Computed values

Task: estimate the DFT-LDA result for a dilute Bi solute in Ti3N in R-3c.
Answer: heat of solution of Bi on Ti's site 2.40 eV, heat of solution of Bi on Ti's site at saturation 3.22 eV and change of volume by one atom of Bi on Ti's site 6.8 Å³